DFT results

compound; case; functional; remark; Al 2p BE shift vs. pristine crystal [eV]
sapphire (Al2O3); complex formed by a native O interstitial and a substitutional Ge impurity at the Al site, charge -1, atom: Al with 7 O at 1.85 to 2.20 Å, 2.1 Å from the defect; PBEsol ΔSCF on r²SCAN geometries; such values missed their lab check, which had only other elements; -0.12
2H-AlN; complex formed by a vacancy on the N sublattice and a substitutional Ga impurity at the Al site, charge +1, atom: Al with 3 N at 1.86 to 1.87 Å, 2.0 Å from the defect; PBEsol ΔSCF on r²SCAN geometries; such values missed their lab check, which had only other elements; 0.79